TS for gas-phase activation of CH3CH2I by NiCl2 via oxidative addition to form Ni(C2H5)Cl2I, on the triplet potential energy surface
functional: ωB97X-D3(BJ)
r(C–I) for the bond being broken: 2.81 Å
C–I Mayer BO (bond being broken): 0.36
interatomic distance R(Ni-C) of the incipient bond: 2.14 Å
Mayer bond order of the forming Ni-C bond: 0.53
interatomic distance R(Ni-I) of the incipient bond: 2.42 Å
Mayer bond order of the forming Ni-I bond: 0.94

pre-reactive complex for the oxidative addition reaction CoH(PF3)3 + CH3CH2I → CoH(C2H5)I(PF3)3 in the gas phase, singlet state
functional: ωB97X-D3(BJ)
C–I separation for the bond that undergoes scission in the reaction: 2.13 Å
C-I Mayer bond order (bond broken by the reaction): 1.00
r(Co–C) for the bond made in the reaction: 3.65 Å
Co-C MBO (bond formed on reaction): 0.00
r(Co–I) for the bond made in the reaction: 2.51 Å
Co-I MBO (bond formed on reaction): 0.61